Q: What does HSE06 hybrid DFT give for Hg1 I4 Sn2 (R-3m)?
A: The calculated least direct gap is 2.07 eV, the calculated band gap with spin-orbit coupling is 1.89 eV and the calculated least direct gap with spin-orbit coupling is 1.89 eV.